Calculations on Cd substituting for Au in SnAuPd (space group No. 107) (1/9 substitution) with r2SCAN meta-GGA yield a lattice constant a of 3.586 Å, a lattice constant c of 8.575 Å, a mean distance from the doped site to its 10 nearest neighbours of 2.919 Å and a change in volume per atom of 0.426 %.